Computed values

According to vdW-DF2, the point defect Se_S (site 2 of 2) in Sc4CS3 [I4/mmm] (site fraction 1/12) (remark: doubtful: it includes the strain energy of another functional's geometry) has a substitution energy E_sub of 1.19 eV. At the DFT-HSE06 level, the point defect Pt_In in AgInTe2 [I-42d] (site fraction 1/8) (remark: doubtful: it includes the strain energy of another functional's geometry) shows a substitution energy E_sub of 2.22 eV. At the DFT-PBEsol level, Ni substituting for Mo in A15 Mo3Pt [Pm-3n] (1 in 24) shows a substitution energy E_sub of 0.38 eV. According to DFT-HSE06, the point defect Mg_Sn in chalcopyrite ZnSnAs2 (site fraction 1/8) (remark: doubtful: it includes the strain energy of another functional's geometry) has a substitution energy E_sub of 0.92 eV. At the DFT-HSE06 level, Li substituting for Pt in Pt3Al [Pm-3m] (1 in 24) (remark: doubtful: it includes the strain energy of another functional's geometry) shows a substitution energy E_sub of -0.52 eV. According to PET-MAD-S 1.6 (machine-learned potential), the point defect Sn_Ti in B11 TiAu [P4/nmm] (site fraction 1/16) has a substitution energy E_sub of 0.94 eV. At the DFT (LDA) level, the point defect Rh_Si (site 3 of 3) in open-framework Si (Si24) (site fraction 1/36) (remark: doubtful: it includes the strain energy of another functional's geometry) shows a substitution energy E_sub of 0.96 eV. At the DFT-HSE06 level, Pb substituting for Ga (site 1 of 4) in In4Ga4PSb7 [Pm] (1 in 8) (remark: doubtful: it includes the strain energy of another functional's geometry) shows a substitution energy E_sub of 1.26 eV. At the SevenNet-l3i5 (machine-learned potential) level, the point defect Cd_In in TlSe-type InGaTe2 (site fraction 1/8) shows a substitution energy E_sub of 0.38 eV. According to DFT-r2SCAN, the point defect Cd_In in InGa5BAs7 [R3m] (site fraction 1/4) (remark: doubtful: it includes the strain energy of another functional's geometry) has a substitution energy E_sub of 0.67 eV. According to DFT (LDA), P substituting for N (site 2 of 2) in Sc5MoN6 [C2/m] (1 in 18) (remark: doubtful: it includes the strain energy of another functional's geometry) has a substitution energy E_sub of 4.07 eV. At the DFT-PBEsol level, the point defect Pt_Pd (11-fold site) in Pd5AuAs [P4/mmm] (site fraction 1/20) shows a substitution energy E_sub of 0.23 eV. At the r2SCAN+rVV10 level, the point defect Mn_Sc in Sc2CrPt9 [P4/mmm] (site fraction 1/4) (remark: doubtful: it includes the strain energy of another functional's geometry) shows a substitution energy E_sub of 2.44 eV. According to DFT (LDA), the point defect Sr_Y in CaY2O4 [Cmcm] (site fraction 1/8) (remark: doubtful: it includes the strain energy of another functional's geometry) has a substitution energy E_sub of 4.49 eV. According to DFT-r2SCAN, Sb substituting for Ta in NaBa3TaO6 [R-3c] (1 in 4) (remark: doubtful) has a substitution energy E_sub of 5.11 eV. According to DFT-PBEsol, the point defect Sb_Te in Rb2Cu2TiTe4 [C222] (site fraction 1/16) has a substitution energy E_sub of 1.53 eV. At the MS0 level, the point defect Co_Ru in RuIr3 [P6_3/mmc] (site fraction 1/6) (remark: doubtful: it includes the strain energy of another functional's geometry) shows a substitution energy E_sub of 0.09 eV. According to MS1, Hg substituting for Ga (9-fold site) in SrPt6Ga4 [P-6m2] (1 in 12) (remark: doubtful: it includes the strain energy of another functional's geometry) has a substitution energy E_sub of 2.88 eV. According to DFT-PBEsol, the point defect C_Ge in GeSi5 [P2] (site fraction 1/8) has a substitution energy E_sub of 1.14 eV. At the DFT-PBEsol level, the point defect Pb_Zr in Zr2GaN [P6_3/mmc] (site fraction 1/16) shows a substitution energy E_sub of 3.82 eV. According to DFT-HSE06, the point defect Cu_Co in cubic Laves phase TiCo2 (site fraction 1/16) has a substitution energy E_sub of -0.13 eV. At the r2SCAN+rVV10 level, Sr substituting for La in Cs3LaI6 [P42/m] (1 in 4) shows a substitution energy E_sub of 2.24 eV. At the PET-OMat-S (machine-learned potential) level, the point defect Fe_Mo in W2MoAl [Ama2] (site fraction 1/8) shows a substitution energy E_sub of 0.69 eV. At the DFT (LDA) level, Ag substituting for Sr in antiperovskite Sr3SnO [Pm-3m] (1 in 24) (remark: doubtful: it includes the strain energy of another functional's geometry) shows a substitution energy E_sub of 1.94 eV. According to DFT (LDA), Si substituting for Ge in Sc4Ru7Ge6 [Im-3m] (1 in 12) (remark: doubtful: it includes the strain energy of another functional's geometry) has a substitution energy E_sub of -0.40 eV. According to DFT (LDA), the point defect Bi_Sn in Au7Ag3Sn2 [P2/m] (site fraction 1/4) (remark: doubtful: it includes the strain energy of another functional's geometry) has a substitution energy E_sub of 0.49 eV. According to DFT-r2SCAN, the point defect Zr_W in VWCr2 [P4/mmm] (site fraction 1/8) has a substitution energy E_sub of 1.35 eV. According to DFT-r2SCAN, the point defect Bi_Co in RbCoCl3 [P6_3/mmc] (site fraction 1/6) (remark: doubtful: it includes the strain energy of another functional's geometry) has a substitution energy E_sub of 0.70 eV. According to PET-OMat-S (machine-learned potential), the point defect Ba_Sr in SrCu2B2O6 [I4/mcm] (site fraction 1/4) (remark: not the ground state) has a substitution energy E_sub of 0.16 eV. At the DFT-PBEsol level, Al substituting for In (next to 2 As and 2 P) in In2Ga5P6As [P1] (1 in 4) shows a substitution energy E_sub of -0.77 eV. According to optB88-vdW, the point defect In_Mg (next to 4 Mg and 4 Zr) in Mg2ZrRh [F-43m] (site fraction 1/16) (remark: doubtful: it includes the strain energy of another functional's geometry) has a substitution energy E_sub of -0.47 eV. At the DFT-PBEsol level, the point defect Co_Ir (site 2 of 2) in Zr4MoIr3 [I4/mmm] (site fraction 1/12) shows a substitution energy E_sub of 1.12 eV.